First-principles data

According to RPBE//rev-vdW-DF2, Ru(dmbd)(CO)3 adsorbed on Ru(0001) precovered with 7.5 O per nm² (1.59 nm² cell, dmbd: 2,3-dimethylbutadiene) (remark: the same calculation in rev-vdW-DF2 missed its lab check on clean surfaces; an adsorbed state may be short-lived; a ligand is bound by another atom than usual) has a coverage-induced change in adsorption energy from the clean surface (positive if weaker) of 1.62 eV.